Simulation summary

Mo3Mn3B4 (space group Amm2, no. 38) / DFT-r2SCAN / resistivity times mean free path along worst axis: 31.1 ×10⁻¹⁶ Ω m²
KRu2O8 (space group C2/m) / DFT-r2SCAN / resistivity times mean free path along worst axis: 99.9 ×10⁻¹⁶ Ω m² / spin polarisation of current: 100 %
Mg4AuSn3 (space group P4/mmm, no. 123) / DFT-r2SCAN / resistivity times mean free path along worst axis: 15.7 ×10⁻¹⁶ Ω m²
Y4As3S (space group I4/mmm, no. 139) / DFT-r2SCAN / resistivity times mean free path along worst axis: 29.9 ×10⁻¹⁶ Ω m²